Calculated properties

According to r2SCAN, VNbTaO<sub>6</sub> [P4<sub>2</sub>nm, No. 102] (ISPIN = 1) has an atomic volume of 11 A^3/atom.

At the r2SCAN level, Li3NbS2Se2 [Cc] (Cc order with 53% unlike pairs) shows an atomic volume of 29 A^3/atom.